r²SCAN run on YIr2P2 in P4/nmm finished: volumetric mass density = 11.08 g cm⁻³, cohesive energy per atom = 6.12 eV per atom, electronic density of states at the Fermi level N(EF) = 0.31 per eV per atom
GGA-PBE run on Lu3O4Cl in Cmcm finished: V/N = 15 A^3/atom
GGA-PBE run on EuVO3 in Pm-3m finished: compression modulus = 184 GPa
r²SCAN run on Pb2TeO5 in C2/c finished: net spin moment = 0.0 μB/atom
r²SCAN+U run on Na2MnCl5 in C2/m finished: volumetric mass density = 2.23 g cm⁻³, formation energy with respect to competing phases = 16 meV per atom
GGA-PBE run on CoSn(BO3)2 in R-3 finished: volumetric mass density = 4.94 g cm⁻³, formation energy with respect to competing phases = 43 meV per atom, cohesive energy per atom = 5.75 eV per atom
r²SCAN+rVV10 run on TiTaTe4 in P63/mmc finished: volumetric mass density = 7.51 g cm⁻³, formation energy with respect to competing phases = 14 meV per atom, cohesive energy per atom = 4.49 eV per atom, electronic density of states at the Fermi level N(EF) = 0.45 per eV per atom
an optimally tuned hybrid with spin-orbit coupling run on BaZn(CO3)2 in P212121 finished: calculated electronic band gap = 8.2 eV